DFT results

freestanding HfO₂ membrane with (010) faces and 6 cation layers, derived from the monoclinic P21/c polymorph, pristine surface, (2×1) cell
functional: one-shot HSE06 on r2SCAN+rVV10 orbitals and geometries
remark: this method missed its lab check; the k-mesh can miss a band edge
ionisation energy I from bulk Ev (mean of top and bottom faces): 9.00 eV

free-standing (101) slab of polar orthorhombic (Pca21) ZrO₂ with 4 cation layers, P along c, adsorption of 1 OH⁻ on the P+ surface and 1 H⁺ on the P− surface per 37 Å²
functional: r2SCAN+rVV10
remark: not checked against measurements; sensitive to the arrangement of H; the k-mesh can miss a band edge
IP of the P+ surface: 6.14 eV
ionization energy of the negative polar surface: 6.33 eV
EA (positive polar face): 2.01 eV
Eea (negatively polarised face): 2.21 eV
calculated band gap (counting any surface states): 4.13 eV

free-standing (001) slab of polar orthorhombic (Pca21) Hf₀.₅Zr₀.₅O₂ with 6 cation layers, each surface takes up 2 HF per 26 Å² cell, polar direction c, Hf and Zr ordered in alternate layers, face polarities refer to the film as cut
functional: HSE06 on r2SCAN+rVV10 geometries
remark: not checked against measurements; the film left that phase as it relaxed, and what it became depends on the search; sensitive to the arrangement of H; the k-mesh can miss a band edge
IP of the P+ surface: 7.30 eV
ionization energy of the negative polar surface: 7.30 eV
EA (positive polar face): 1.68 eV
Eea (negatively polarised face): 1.68 eV
calculated band gap (counting any surface states): 5.62 eV